DFT results

Task: estimate the DFT (LDA) result for ScNbSe₄ in P6̄m2.
Answer: energy of formation -0.95 eV/atom

Task: estimate the DFT-PBE result for Ti₂Ni₂₁B₆ in Fm3̄m.
Answer: energy of formation -0.36 eV/atom

Task: estimate the DFT-PBEsol result for Na₂PdC₂ in P3̄m1.
Answer: volume 17.9 Å³/atom

Task: estimate the r²SCANh result for Cu₂InAlSe₄ in I4̄ (uniaxial strain ε = +3% along [100]).
Answer: computed band gap 1.31 eV